DFT results

hybrid DFT (HSE06) gives ZrIr2In (P4/mmm, No. 123) a density of states within about 0.4 eV of the Fermi level of 0.268 states/eV per atom.